DFT results

Calculations on LaZnSi in I41md with r2SCAN yield a V/N of 22 Å3/atom.
Calculations on CaTaIr in No. 129 with PET-MAD-S 1.6 (machine-learned potential) yield a V/N of 24 Å3/atom.
With PET-OMat-S (machine-learned potential), we obtain for Fe5Pt4Pd in P4/mmm a V/N of 14 Å3/atom.
Calculations on Ba2LaRh in No. 129 with PBEsol yield a V/N of 40 Å3/atom.
Calculations on Sc2Zr3Zn2 in No. 160 with r2SCAN yield a V/N of 21 Å3/atom.
With r2SCAN, we obtain for KCN5O2 in No. 9 a V/N of 14 Å3/atom.
With BEEF-vdW, we obtain for FeTa2S6 in No. 8 a V/N of 20 Å3/atom.
Calculations on NiAgF2 in No. 166 with PBEsol yield a V/N of 15 Å3/atom.
With PBEsol, we obtain for Pd4SiP in No. 141 a V/N of 15 Å3/atom.
Calculations on WMo2S5Te in No. 8 with r2SCAN+D3(BJ) yield a V/N of 19 Å3/atom.
Calculations on Sc6Zn2Cd3Si in Amm2 with MACE-MPA-0 (machine-learned potential) yield a V/N of 20 Å3/atom.
With MACE-MPA-0 (machine-learned potential), we obtain for Cu4SiGeS6 in No. 1 a V/N of 18 Å3/atom.
Calculations on CsNaLaRuO6 in No. 216 with PBEsol yield a V/N of 15 Å3/atom.
Calculations on In2AlGa3P4As2 in C2 with HSE06 yield a V/N of 23 Å3/atom.
Calculations on RbNa2Bi in No. 59 with r2SCAN+rVV10 yield a V/N of 37 Å3/atom.
With MACE-MPA-0 (machine-learned potential), we obtain for MgHfTiAg in No. 35 a V/N of 20 Å3/atom.